DFT results

rev-vdW-DF2//r2SCAN+rVV10 gives the reaction [S]* + HfI4 → I* + [S]HfI3* at a full inhibitor layer of butanethiol (bound by BuSH → C4H9* + S* + ½ H2; 2.7 per nm²) on clean tungsten (110) surface (A = 1.48 nm² per cell) (remark: not checked against measurements) a reaction energy from the separated reactants to the adsorbed products of -0.68 eV and a reaction energy to the fully separated products, referenced to the separated reactants of 3.51 eV.

r2SCAN+rVV10 gives a loss peak (mostly the O-H stretch of weakly hydrogen-bonded OH bonded to Si; the higher in wavenumber of 2 such) in the infrared difference spectrum (after less before, reacting groups only, field normal to the surface, 20 cm-1 line width) of the step O-MoCl4* + H2O → O-MoCl3(OH)* + HCl (earlier: MoCl5 binds at O-H and loses Cl as HCl) on hydroxylated α-cristobalite SiO₂(101) (single silanols, 4.9 OH/nm²) (in-plane cell area of 1.6 nm²) (remark: not checked against measurements; the product may have lower forms) an IIR lost per cell (one line of equal height) of 9.3 km/mol.

rev-vdW-DF2 gives MoO₂Cl₂ adsorbed on the (110) facet of tetragonal-phase MoSi₂ terminated by molybdenum and silicon a ΔE_ZPE,ads of 0.02 eV, a net atoms-in-molecules (AIM) charge of the adsorbate of -2.02 e, a change in work function due to adsorption of one adsorbate per 1.25 nm² of 0.63 eV and an upper end of the adsorbate's harmonic vibrational spectrum of 676 cm^-1.

DD-PBE0 on r2SCAN+rVV10 geometries predicts that rutile TiO2 with 2 Al for Ti and 1 O vacancy in 16 formula units (lowest arrangement found, (001) film at +2% biaxial strain, space group Cm) (remark: not checked against measurements; the rutile cell can't hold a distortion that may lower it) has a calculated band gap Eg of 3.38 eV.

LDA on r2SCAN+rVV10 geometries gives an isolated slab with 6 metal-atom layers built from bulk P21/c ZrO₂ in the (100) orientation (28 Å² surface cell, 1 NH₃ added to each of the top and bottom faces) (remark: not checked against measurements; sensitive to the arrangement of H) a magnitude of the vacuum-level step across the film of 0.00 eV.

ωB97M-V//ωB97X-D3(BJ) predicts that gaseous PtOF2⁺ (cation of: difluorooxoplatinum) has a GS spin multiplicity of 2.

DFT-r2SCAN gives an In atom (neighbours O at 2.05, 2.14, 2.14 and 2.29 Å; nearest metal Ga at 3.18 Å; 1.88 Å from the defect) with the most spin in its sphere at an O vacancy (charge +1; the missing O was bonded to 3 In; nearest metals In at 1.9 Å, In at 2.2 Å, In at 2.3 Å, Ga at 3.0 Å and Zn at 3.1 Å) in amorphous In-Ga-Zn oxide (In:Ga:Zn = 4:2:3) (remark: a learned potential made the glass; it may ionize in a larger cell; this form is never the stable one in HSE06) a site-projected s spin magnetisation (PAW sphere) of 0.070 electrons, a p-projected spin density integrated over the atomic PAW sphere of 0.060 electrons and a d spin density integrated over the atom's PAW sphere of 0.008 electrons.

optB88-vdW//rev-vdW-DF2 predicts that NH* → H* + N* on Ir(111) (remark: not checked against measurements) has a ΔE of reaction with adsorbates at infinite separation of 0.23 eV.

CCSD(T)//ωB97X-D3(BJ) predicts that the gas-phase dissociation AlH2(NEtMe2) → AlH2 + NEtMe2 (remark: not checked against measurements) has a bond dissociation energy (BDE) at 0 K of 1.22 eV.

r2SCAN+rVV10//rev-vdW-DF2 predicts that the reaction CH3* + O* → CH2* + OH* on Ru(10-11) (remark: the same calculation in rev-vdW-DF2 missed its lab check) has an ETS − EIS, with the reactants adsorbed separately as the initial state of 1.44 eV.

ωB97M-V//ωB97X-D3(BJ) predicts that the gas-phase dissociation Si(O)MeF⁺ → SiOF⁺ + CH3 (remark: not checked against measurements) has a reaction energy for dissociation at 0 K of 3.47 eV.

DFT-HSE06 gives BaZnSn in P6₃/mmc (relaxed using the r2SCAN functional) a Sharvin conductance per unit area through the (0001) plane of 0.0339 ×10¹⁵ S/m², a Sharvin conductance per unit area through the (10-10) plane of 0.0603 ×10¹⁵ S/m², a Sharvin conductance per unit area through the (11-20) plane of 0.0607 ×10¹⁵ S/m² and a Sharvin conductance per unit area through the (10-11) plane of 0.0577 ×10¹⁵ S/m².

RPBE gives a regular Zn-O bond near the interface of amorphous HfO2 on amorphous In3GaZn2O8 (0.9 Å into the amorphous HfO2 from interface 1, total charge 0, reaction: Zn-O + H2 → Zn-H + H-O) (remark: one path at one site in one model; the bonds that change differ from those named; not checked against measurements) an activation energy of the forward reaction of 1.06 eV, an energy of the transition state relative to the final state of 0.72 eV and an energy change of the reaction (products minus reactants) of 0.34 eV.

DFT-r2SCAN predicts that a lattice vacancy in diamond-cubic Ge (net magnetization 2 μB (q = -2), 1 μB (q = -3)) (remark: the spin is unsure; one charge would lose its carrier to a band; depends on the cell's size) has a generalized coordinate change ΔQ, charge states -2/-3 of 1.69 amu^½ Å and a peak atomic displacement for the -2/-3 charge-state pair of 0.07 angstrom.

rev-vdW-DF2 gives substitutional Ti on the Rh site 0.5 Å below the Si-terminated (011) surface of MnP-type RhSi (axis convention b < a < c) a height of Ti relative to the top atomic plane of the clean surface of -0.15 angstrom, an off-center displacement of Ti of 0.42 angstrom, a distance from the titanium atom to its nearest silicon neighbor of 2.48 angstrom, a distance from the titanium atom to its nearest rhodium neighbor of 2.72 angstrom, a Ti Bader charge of 1.20 e and a largest host-lattice atomic displacement u_max of 0.19 angstrom.

RPBE//rev-vdW-DF2 predicts that transfer of one I atom from adsorbed cyclo[C(CH₂CH₃)(SiI₂)CHCHCHCH] to the surface, giving cyclo[C(CH₂CH₃)(SiI)CHCHCHCH]*, on the silicon-terminated (111) facet of CoSi₂ (remark: not checked against measurements) has a ΔE of reaction with adsorbates at infinite separation of -0.50 eV.